Computed values

When the reaction Hf(NEtMe)4 → C12H31HfN4* + H* (by C-H scission, on the surface's metal atoms; Hf(NEtMe)4 = tetrakis(ethylmethylamido)hafnium) on bare TaN(100) (cubic, distorted) (1.54 nm² cell, gas at 10 Pa) is calculated with transition-state theory on r²SCAN+rVV10 (remark: this method missed its lab check on sticking probabilities; a structure isn't fully relaxed; the ideal slab's distortion is peculiar to this cell; with estimated vibrations), the Arrhenius E_a of the reaction from the adsorbed state at 250 °C is 0.97 eV, the lg(A/s⁻¹) for the forward reaction of the adsorbed reactant, T = 250 °C is 13.0, the lg(k/s⁻¹) for the reaction starting from the adsorbed state, 250 °C is 3.7, the base-10 logarithm of the reverse rate coefficient in s⁻¹ at 250 °C is -6.6 and the decadic logarithm of the reaction probability per incident molecule at 250 °C is 0.0.

We ran transition-state theory on rev-vdW-DF2//r²SCAN+rVV10 on the reaction N-H* + Ru(acac)2(CO)2 → N-Ru(acac)(CO)2* + Hacac (Ru(acac)2(CO)2 = bis(acetylacetonato)dicarbonylruthenium) on amorphous Si3N4 surface with 4.3 NH2 nm⁻² and 4.3 NH nm⁻² (2.33 nm² cell, gas at 10 Pa) (remark: this method missed its lab check on sticking probabilities; its edge-sharing tetrahedra may be unusually reactive; one patch of a glass that a learned potential made; the saddle may be that of another motion; the slab has a lower form) and found that its Arrhenius E_a of the reaction from the adsorbed state at 250 °C is 1.32 eV, its lg(k/s⁻¹) for the reaction starting from the adsorbed state, 250 °C is -0.2, its base-10 logarithm of the reverse rate coefficient in s⁻¹ at 250 °C is 10.7 and its decadic logarithm of the reaction probability per incident molecule at 250 °C is -12.5.

We ran transition-state theory on r²SCAN+rVV10 on the reaction C4H10O3P* + H2 → BuPO3H2 + H* at a full inhibitor layer of butylphosphonic acid (bound by BuPO3H2 + OH* → PC4H10O3* + H2O; 3.4 per nm²) on amorphous MoO3 with 4.1 × 10¹⁴ OH/cm² (model of Mo native oxide) (1.46 nm² cell, gas at 10 Pa) (remark: this method missed its lab check on layers' densities and losses; an upper limit; from a constrained structure, not a true saddle; one patch of a glass that a learned potential made; the reference surface relaxed to a lower form; with estimated vibrations) and found that its Arrhenius E_a of the reaction from the adsorbed state at 250 °C is 1.41 eV, its lg(A/s⁻¹) for the forward reaction of the adsorbed reactant, T = 250 °C is 11.6, its lg(k/s⁻¹) for the reaction starting from the adsorbed state, 250 °C is -1.9 and its decadic logarithm of the reaction probability per incident molecule at 250 °C is -15.2.

When the reaction [C2H6N]* + Ru(acac)2(CO)2 → [C2H6N]Ru(acac)2(CO)* + CO (Ru(acac)2(CO)2 = bis(acetylacetonato)dicarbonylruthenium) at a full inhibitor layer of bis(dimethylamino)dimethylsilane (bound by SiMe2(NMe2)2 → SiC4H12N* + C2H6N*; 1.1 per nm²) on bare TiN(100) (1.78 nm² cell, gas at 10 Pa) is calculated with transition-state theory on optB88-vdW//r²SCAN+rVV10 (remark: not checked against measurements; a structure isn't fully relaxed; from a constrained structure, not a true saddle; the true top may be higher; with estimated vibrations), the Arrhenius E_a of the reaction from the adsorbed state at 250 °C is 2.51 eV, the lg(k/s⁻¹) for the reaction starting from the adsorbed state, 250 °C is -11.1 and the decadic logarithm of the reaction probability per incident molecule at 250 °C is -20.3.

We ran transition-state theory on r²SCAN+rVV10 on the reaction Ru(EtCp)(dmpd) → C14H19Ru* + H* (by C-H scission; Ru(EtCp)(dmpd) = (2,4-dimethylpentadienyl)(ethylcyclopentadienyl)ruthenium) at a full inhibitor layer of acetylacetone (enol) (bound by Hacac → C5H7O2* + ½ H2; 2.7 per nm²) on Cu (111), bare (1.48 nm² cell, gas at 10 Pa) (remark: not checked against measurements; an unconfirmed saddle; the inhibitors move aside, over an unknown barrier; with estimated vibrations) and found that its Arrhenius E_a of the reaction from the adsorbed state at 250 °C is 2.00 eV, its lg(A/s⁻¹) for the forward reaction of the adsorbed reactant, T = 250 °C is 14.1, its lg(k/s⁻¹) for the reaction starting from the adsorbed state, 250 °C is -5.2, its base-10 logarithm of the reverse rate coefficient in s⁻¹ at 250 °C is 5.3 and its decadic logarithm of the reaction probability per incident molecule at 250 °C is -18.2.

We ran transition-state theory on rev-vdW-DF2//r²SCAN+rVV10 on the reaction [C4H11O3Si]H* + MoO2Cl2 → [C4H11O3Si]MoO2Cl* + HCl at a full inhibitor layer of butyltrihydroxysilane (bound by Si(nBu)(OH)3 → SiC4H11O3* + ½ H2; 5.2 per nm²) on Mo (110), bare (1.54 nm² cell, gas at 10 Pa) (remark: not checked against measurements; from a constrained structure, not a true saddle; the adsorbed precursor is ionized, so this holds only at about one per cell; the reference layer relaxed to a lower form; the top may be a constrained point on the way into the layer; with estimated vibrations) and found that its Arrhenius E_a of the reaction from the adsorbed state at 400 °C is 1.63 eV and its lg(k/s⁻¹) for the reaction starting from the adsorbed state, 400 °C is -0.4.

When the reaction Ru(EtCp)2 → C14H17Ru* + H* (by C-H scission, on the surface's metal atoms; Ru(EtCp)2 = bis(ethylcyclopentadienyl)ruthenium) at a full inhibitor layer of (dimethylamino)trimethylsilane (bound by SiMe3(NMe2) → SiC5H14N* + ½ H2; 2.0 per nm²), less one molecule per cell, on bare W2N(001) isostructural with tetragonal β-Mo2N (1.46 nm² cell, gas at 10 Pa) is calculated with transition-state theory on rev-vdW-DF2//r²SCAN+rVV10 (remark: not checked against measurements; an unconfirmed saddle; its electronic state is in doubt; the slab has a lower form; with estimated vibrations), the Arrhenius E_a of the reaction from the adsorbed state at 250 °C is 0.53 eV, the lg(k/s⁻¹) for the reaction starting from the adsorbed state, 250 °C is 8.0, the base-10 logarithm of the reverse rate coefficient in s⁻¹ at 250 °C is 1.3 and the decadic logarithm of the reaction probability per incident molecule at 250 °C is -2.0.

We ran transition-state theory on r²SCAN+rVV10 on the reaction Hf(NMe2)4 → HfC8H24N4(H)* (in which the surface's O-H bond parts, with what it took from the surface in brackets; Hf(NMe2)4 = tetrakis(dimethylamido)hafnium) at a full inhibitor layer of isopropanol (bound by iPrOH + OH* → C3H7O* + H2O; 5.0 per nm²) on amorphous HfO2 with 6.7 OH per 100 Å² of surface (1.19 nm² cell, gas at 10 Pa) (remark: not checked against measurements; one patch of a glass that a learned potential made; with estimated vibrations) and found that its Arrhenius E_a of the reaction from the adsorbed state at 250 °C is 2.04 eV, its lg(A/s⁻¹) for the forward reaction of the adsorbed reactant, T = 250 °C is 9.9, its lg(k/s⁻¹) for the reaction starting from the adsorbed state, 250 °C is -9.7 and its log10 of the forward turnover frequency in s⁻¹ at 250 °C, neglecting the reverse reaction is -18.7.

We ran transition-state theory on HSE06-D3(BJ)//r²SCAN+rVV10 on the reaction Mo(cht)(CO)3 → Mo(cht)(CO)2* + CO (Mo(cht)(CO)3 = tricarbonyl(cycloheptatriene)molybdenum) on amorphous WO3 with 4.1 OH per nm² (a model of tungsten's native oxide) (1.46 nm² cell, gas at 10 Pa) (remark: r2SCAN+rVV10 missed its lab check on sticking probabilities; a structure isn't fully relaxed; one patch of a glass that a learned potential made; the path was followed in a higher electronic state) and found that its Arrhenius E_a of the reaction from the adsorbed state at 250 °C is 1.64 eV, its lg(k/s⁻¹) for the reaction starting from the adsorbed state, 250 °C is -2.2, its base-10 logarithm of the reverse rate coefficient in s⁻¹ at 250 °C is 7.9 and its decadic logarithm of the reaction probability per incident molecule at 250 °C is -13.4.

We ran transition-state theory on HSE06-D3(BJ)//r²SCAN+rVV10 on the reaction Ru(tmm)(CO)3 → Ru(tmm)(CO)2* + CO (Ru(tmm)(CO)3 = tricarbonyl(trimethylenemethane)ruthenium) at a full inhibitor layer of (dimethylamino)trimethylsilane (bound by SiMe3(NMe2) + H* → SiC3H9* + C2H7N; 2.5 per nm²) on α-cristobalite SiO2(101) with 4.9 single silanols per nm² (1.63 nm² cell, gas at 10 Pa) (remark: not checked against measurements; with estimated vibrations) and found that its Arrhenius E_a of the reaction from the adsorbed state at 250 °C is 2.68 eV, its lg(k/s⁻¹) for the reaction starting from the adsorbed state, 250 °C is -12.1, its base-10 logarithm of the reverse rate coefficient in s⁻¹ at 250 °C is 8.2 and its decadic logarithm of the reaction probability per incident molecule at 250 °C is -25.8.

We ran transition-state theory on ωB97M-V//r²SCAN+rVV10 on the reaction Ru(acac)(CO)2* + H2 → RuH(CO)2* + Hacac on amorphous Al2O3 with 7.2 OH per nm², carrying the product of O-H* + Ru(acac)2(CO)2 → O-Ru(acac)(CO)2* + Hacac (2.22 nm² cell, gas at 10 Pa) (remark: not checked against measurements; one patch of a glass that a learned potential made; the slab has a lower form) and found that its Arrhenius E_a of the reaction from the adsorbed state at 250 °C is 1.07 eV, its lg(k/s⁻¹) for the reaction starting from the adsorbed state, 250 °C is 2.5, its base-10 logarithm of the reverse rate coefficient in s⁻¹ at 250 °C is 5.0, its activation energy from the local Arrhenius slope for gaseous product desorption at 250 °C is 1.01 eV, its log10 of the desorption rate constant of the gaseous product in s⁻¹ at 250 °C is 8.7 and its decadic logarithm of the reaction probability per incident molecule at 250 °C is -5.3.

When the reaction CoCp2 → C10H9Co* + H* (by C-H scission; CoCp2 = bis(cyclopentadienyl)cobalt) at a full inhibitor layer of aniline (bound by aniline → C6H6N* + ½ H2; 1.9 per nm²) on Ru (0001), bare (1.57 nm² cell, gas at 10 Pa) is calculated with transition-state theory on rev-vdW-DF2//r²SCAN+rVV10 (remark: not checked against measurements; with estimated vibrations), the Arrhenius E_a of the reaction from the adsorbed state at 250 °C is 0.08 eV, the lg(k/s⁻¹) for the reaction starting from the adsorbed state, 250 °C is 10.9, the base-10 logarithm of the reverse rate coefficient in s⁻¹ at 250 °C is 6.4 and the decadic logarithm of the reaction probability per incident molecule at 250 °C is 0.0.

When the reaction Ge-H* + SiCl4 → Ge-Cl* + SiHCl3 on Si0.5Ge0.5(100)-2×1 surface with one hydrogen atom bonded to each end of every dimer (1.22 nm² cell, gas at 10 Pa) is calculated with transition-state theory on HSE06-D3(BJ)//r²SCAN+rVV10 (remark: r2SCAN+rVV10 missed its lab check on sticking probabilities; one random arrangement of the alloy), the Arrhenius E_a of the reaction from the adsorbed state at 250 °C is 1.48 eV, the lg(k/s⁻¹) for the reaction starting from the adsorbed state, 250 °C is -2.1, the base-10 logarithm of the reverse rate coefficient in s⁻¹ at 250 °C is -1.8 and the decadic logarithm of the reaction probability per incident molecule at 250 °C is -14.1.

We ran transition-state theory on r²SCAN+rVV10 on the reaction Ru(C5H5)(CO)2* + H2 → RuH(C5H5)(CO)2* + H* (with that H on an atom that held the fragment, and then RuC7H6O2 leaves to the gas) on amorphous Ta2O5 with 4.7 OH per nm², carrying the product of O-H* + RuCpEt(CO)2 → O-Ru(C5H5)(CO)2* + C2H6 (1.27 nm² cell, gas at 10 Pa) (remark: not checked against measurements; one patch of a glass that a learned potential made; the slab has a lower form) and found that its Arrhenius E_a of the reaction from the adsorbed state at 250 °C is 1.28 eV, its lg(A/s⁻¹) for the forward reaction of the adsorbed reactant, T = 250 °C is 11.6, its lg(k/s⁻¹) for the reaction starting from the adsorbed state, 250 °C is -0.8, its base-10 logarithm of the reverse rate coefficient in s⁻¹ at 250 °C is -1.9, its activation energy from the local Arrhenius slope for gaseous product desorption at 250 °C is 0.93 eV and its log10 of the attempt frequency for desorption of the volatile product in s⁻¹ at 250 °C is 18.7.

When the reaction Ru(dmbd)(CO)3 → Ru(dmbd)(CO)2* + CO* (Ru(dmbd)(CO)3 = tricarbonyl(2,3-dimethylbutadiene)ruthenium) on clean NiSi(010) (Pnma setting, b the shortest axis) (1.13 nm² cell, gas at 10 Pa) is calculated with transition-state theory on optB88-vdW//r²SCAN+rVV10 (remark: r2SCAN+rVV10 missed its lab check on sticking probabilities; a lower, reacted state exists; includes a rearrangement of the surface; the slab has a lower form), the Arrhenius E_a of the reaction from the adsorbed state at 250 °C is 0.47 eV, the lg(k/s⁻¹) for the reaction starting from the adsorbed state, 250 °C is 10.8 and the log10 of the forward turnover frequency in s⁻¹ at 250 °C, neglecting the reverse reaction is 4.1.

When the reaction Ru(cymene)(chd) → C16H21Ru* + H* (by C-H scission, and then H2O leaves to the gas, taking the surface's OH with it; Ru(cymene)(chd) = (1,3-cyclohexadiene)(p-cymene)ruthenium) on Cu2O(100) with 5.6 bridging OH per nm² (a model of copper's native oxide) (1.43 nm² cell, gas at 10 Pa) is calculated with transition-state theory on HSE06-D3(BJ)//r²SCAN+rVV10 (remark: r2SCAN+rVV10 missed its lab check on sticking probabilities; a lower path may exist; crowded by its periodic images), the Arrhenius E_a of the reaction from the adsorbed state at 250 °C is 1.58 eV and the lg(k/s⁻¹) for the reaction starting from the adsorbed state, 250 °C is -2.7.